monoclinic MnTaO₄ [#13] by r2SCAN+U => largest atomic moment 3.36 μB, magnetisation 0.71 T, lead of parallel spins over the best other order 1 meV per magnetic atom
tetragonal ScFeC₂ [#129] by r²SCAN => largest atomic moment 2.14 μB, magnetisation 0.00 T, size of the spin polarisation at Fermi level 0.0 %, lead of parallel spins over the best other order -73 meV per magnetic atom
Na3Mn4O8 [C2/m] by r²SCAN => largest atomic moment 3.22 μB, magnetisation 0.00 T, lead of parallel spins over the best other order -53 meV per magnetic atom
Mn2PdPt2 [I4mm] by PBE => largest atomic moment 3.69 μB, magnetisation 0.00 T, size of the spin polarisation at Fermi level 0.0 %, lead of parallel spins over the best other order -280 meV per magnetic atom
monoclinic CoP₄O₁₁ [#14] by r2SCAN+U (remark: the magnetic order is undecided) => largest atomic moment 2.66 μB, magnetisation 0.17 T
monoclinic NaMo₂OF₅ [#5] by r²SCAN => largest atomic moment 1.38 μB, magnetisation 0.00 T, lead of parallel spins over the best other order -150.4 meV per magnetic atom
rhombohedral Rb₂NiPdF₆ [#166] by r2SCAN+U => largest atomic moment 1.74 μB, magnetisation 0.15 T, lead of parallel spins over the best other order -85 meV per magnetic atom
orthorhombic CuCoSCl [#24] by r²SCAN => largest atomic moment 2.25 μB, magnetisation 0.00 T, lead of parallel spins over the best other order -66 meV per magnetic atom
cubic AgPdF₃ [#221] by r²SCAN => largest atomic moment 1.19 μB, magnetisation 0.00 T, lead of parallel spins over the best other order -342 meV per magnetic atom
Na2Ni3MnO8 [C2/m] by r²SCAN => largest atomic moment 2.47 μB, magnetisation 0.37 T, lead of parallel spins over the best other order 76 meV per magnetic atom
monoclinic Na₂OsVO₆ [#14] by r²SCAN => largest atomic moment 0.73 μB, magnetisation 0.00 T, size of the spin polarisation at Fermi level 0.0 %, lead of parallel spins over the best other order -101.4 meV per magnetic atom
tetragonal Rb₂CuFeF₆ [#139] by r2SCAN+U => largest atomic moment 3.97 μB, magnetisation 0.00 T